DFT results

ordered Mg0.75Cd0.25 (Pm-3m), +0.8% uniaxial strain along [001] by CHGNet 0.3.0 (machine-learned potential) -> strain energy E_s 0.055 meV/atom, uniaxial normal stress (compression negative) 0.107 GPa